We ran DFT-HSE06 on InGaAl10Sb2As10 (Fmm2, No. 42) (remark: doubtful: it includes the strain energy of another functional's geometry) and found that its energy of mixing from InAl5SbAs5 and GaAl5SbAs5 in the Pmm2 structure is 0.565 meV/atom.